Q: What does r2SCAN+U+rVV10 give for Ti16GdGe15O47N (#1) (remark: the magnetic order is undecided)?
A: The magnetization M is 0.09 μ_B/atom.